First-principles data

At the PBEsol ΔSCF on HSE06 geometries level, a Ge atom (bonded to 2 Si at 2.42 to 2.47 Å and 1 Ge at 2.45 Å; 2.1 Å from the defect's centre; 6.4 Å into the Si0.5Ge0.5 from the interface) at a Ge vacancy (charge -1; spin moment 1 μB; 7.8 Å into the Si0.5Ge0.5 from the interface) in a stack of fully strained Si0.5Ge0.5 epilayer on (001)-oriented silicon (remark: atoms' shifts narrowly missed their lab check; one small model of the interface) shows an initial-state part of the Ge 2p shift (relative to the mean line inside the Si0.5Ge0.5 without the defect) of -0.54 eV and a final-state (screening) part of the Ge 2p shift (relative to the mean line inside the Si0.5Ge0.5 without the defect) of -0.20 eV.